YbCuAl$_2$ [C2/m, No. 12], neutral Al vacancy (V$_{\mathrm{Al}}$), 36-atom cell by HSE06 -> N(E) within ~0.4 eV of E$_F$ 0.356 states/eV per atom
ordered Hf$_{0.5}$Zr$_{0.5}$W$_2$ [F$\bar{4}$3m, No. 216] by r2SCAN -> N(E) within ~0.4 eV of E$_F$ 0.423 states/eV per atom, VRH shear modulus G 97.50 GPa, E$_{Hill}$ 255.9 GPa, C$_{11}$ 340.1 GPa, C$_{12}$ 171.3 GPa, C$_{44}$ 107.4 GPa